- indium gallium zinc oxide (R3m), Re(In), ordered model, charge +1, 3 unpaired electrons: r2SCAN smallest eigenvalue of the on-site force-constant matrix of Re 23.4 eV/Å², middle eigenvalue of the on-site force-constant matrix of Re 34.5 eV/Å², maximum principal value of the onsite force-constant tensor Φ_ii of the rhenium atom 34.5 eV/Å²